Simulation summary

crystal	system	functional	remark	adsorption energy, defined as E(adsorbate/surface) − E(surface) − E(free adsorbate) [eV]
MoCl5 adsorbed on α-quartz SiO2(0001) with 9.7 geminal silanols per nm²	coverage 0.70 per nm², intact	rev-vdW-DF2//r2SCAN+rVV10	the same calculation in r2SCAN+rVV10 missed its lab check	-0.67
H2O2 on the fully Si–CH3 terminated Si(111) surface	molecular adsorbate, areal density 0.87 nm⁻²	r2SCAN+rVV10	not checked against measurements; at best metastable, as a reacted form is lower in r2SCAN+rVV10	-0.21